First-principles data

With RPBE + transition-state theory with an assumed prefactor, we obtain for Re2Al (space group I4/mmm, No. 139) (Al excess of 0.2 at.%) (remark: the same calculation in r2SCAN missed its lab check on diffusion in compounds; the path's top is no true saddle, so the barrier is a little low; a lower path may exist) an Ea of the formula-unit net-transport diffusivity (not tracer) at 300 °C, ⊥ c of 3.90 eV, a log10 D of whole formula units (D in cm²/s, net transport, not tracer) at 100 °C, perpendicular to the c axis of -54.7, a log10 D of whole formula units (D in cm²/s, net transport, not tracer) at 300 °C, perpendicular to the c axis of -36.3 and a log10 D of whole formula units (D in cm²/s, net transport, not tracer) at 400 °C, perpendicular to the c axis of -31.2.
Calculations on Pt2Si (space group I4/mmm, No. 139) (exactly stoichiometric) with r²SCAN + transition-state theory with r²SCAN vibrations (remark: this method missed its lab check on diffusion in compounds; a lower path may exist) yield an activation energy for net-transport (non-tracer) diffusion of whole formula units along the c axis at 300 °C of 3.71 eV, a lg(D∥c/(cm²/s)) for net, non-tracer transport of complete formula units, T = 100 °C of -50.3, a lg(D∥c/(cm²/s)) for net, non-tracer transport of complete formula units, T = 300 °C of -32.8, a lg(D∥c/(cm²/s)) for net, non-tracer transport of complete formula units, T = 400 °C of -28.0, a c-axis Arrhenius prefactor of the net-transport diffusivity of formula units, non-tracer of 0.6 cm²/s and a pressure-derived activation volume Va of the formula-unit mass-transport diffusivity (non-tracer), along [001] of 0.84 atomic volumes.
With RPBE + transition-state theory with r²SCAN vibrations, we obtain for IrSi (space group Pnma, No. 62) (Si excess of 0.2 at.%) (remark: the same calculation in r2SCAN missed its lab check on diffusion in compounds; the perfect crystal would probably distort at 0 K; a lower path may exist; the crystal distorts easily, so it may depend on the cell; may not be converged with the cell's size) a diffusion activation energy Q in the a direction at 300 °C for net transport of entire formula units (not tracer diffusion) of 2.78 eV, a log10[Df.u. (cm² s⁻¹)] for net mass transport, not tracer diffusion, at 100 °C, ∥ a of -40.8, a log10[Df.u. (cm² s⁻¹)] for net mass transport, not tracer diffusion, at 300 °C, ∥ a of -27.6 and a log10[Df.u. (cm² s⁻¹)] for net mass transport, not tracer diffusion, at 400 °C, ∥ a of -24.0.
Calculations on Pd2Al3 (space group P-3m1) (stoichiometric crystal) with PBEsol + transition-state theory with r²SCAN vibrations (remark: the same calculation in r2SCAN missed its lab check on diffusion in compounds; a lower path may exist) yield an Ea of the formula-unit net-transport diffusivity (not tracer) at 300 °C, ⊥ c of 2.57 eV, a log10 D of whole formula units (D in cm²/s, net transport, not tracer) at 100 °C, perpendicular to the c axis of -34.0, a log10 D of whole formula units (D in cm²/s, net transport, not tracer) at 300 °C, perpendicular to the c axis of -21.9 and a log10 D of whole formula units (D in cm²/s, net transport, not tracer) at 400 °C, perpendicular to the c axis of -18.5.